Nb at the Σ5 (310)[001] symmetric tilt grain boundary in fcc Cu, substituting for Cu 2.1 Å from the boundary plane, one solute atom per 0.81 nm²; r²SCAN (remark: this method missed its lab check); impurity segregation energy with respect to the substitutional position in bulk Cu (negative = attractive): -0.42 eV
Mg at the coincidence interface of Cu(111) with two sheets of 2H-MoS2, substituting on the most open Cu site, one solute atom per 1.04 nm², matched at 19:12 surface cells, rotated by 6.6°, MoS2 strained by -0.2% and -0.2%; r²SCAN+rVV10 (remark: not checked against measurements; an idealized interface, with no sites tried inside the MoS2); impurity segregation energy with respect to the substitutional position in bulk Cu (negative = attractive): -0.30 eV
Zr at the Cu(111)/Ti(0001) coincidence interface, one solute atom per 0.66 nm², matched at 4:3 surface cells, rotated by 30°, Ti strained by -0.6% and -0.6%; r²SCAN (remark: not checked against measurements; an idealized interface, with no sites tried inside the Ti); minimum segregation energy over all sites, relative to a substitutional site in bulk Cu (negative if bound): -0.12 eV
Hf at the Cu(111)/α-Al2O3(0001) coincidence interface with Al-terminated α-Al2O3, one solute atom per 0.72 nm², matched at 13:4 surface cells, rotated by 13.9°, Al2O3 strained by -4.2% and -4.2%; RPBE (remark: not checked against measurements; an idealized interface, with no sites tried inside the Al2O3; the cell's two interfaces act on each other across the thin layer); minimum segregation energy over all sites, relative to a substitutional site in bulk Cu (negative if bound): -2.15 eV
fluorine at the coincidence interface of copper (111) with silicon-terminated 3C-SiC(111), one solute atom per 0.72 nm², matched at 13:9 surface cells, rotated by 13.9°, SiC strained by -1.4% and -1.4%; r²SCAN (remark: not checked against measurements; an idealized interface, with no sites tried inside the SiC); minimum segregation energy over all sites, relative to a substitutional site in bulk Cu (negative if bound): -2.40 eV